{"formula": "Cs₂MgBeAs₂", "sg": "No. 72", "xc": "optB86b-vdW", "formation energy per atom [eV/atom]": -0.54}
{"formula": "monoclinic double perovskite Sr₂CaMoO₆", "xc": "r²SCAN", "formation energy per atom [eV/atom]": -2.94}
{"formula": "NdNiGa", "sg": "No. 129", "xc": "r²SCAN", "formation energy per atom [eV/atom]": -0.57}
{"formula": "Ag₈In₈SbTe₇S₇I", "sg": "No. 1", "xc": "HSEsol", "formation energy per atom [eV/atom]": -0.39}
{"formula": "CeGeAsO₆", "sg": "No. 149", "xc": "HSE", "formation energy per atom [eV/atom]": -2.19}
{"formula": "PbBi2Ta2O9", "sg": "Cmc21", "xc": "r²SCAN", "formation energy per atom [eV/atom]": -2.26}
{"formula": "Ca₁₈HfSn₁₁O₄₂", "sg": "No. 1", "xc": "r²SCAN", "formation energy per atom [eV/atom]": -2.69}
{"formula": "Y₃In₂Al₃O₁₂", "sg": "No. 230", "xc": "r²SCAN", "formation energy per atom [eV/atom]": -3.18}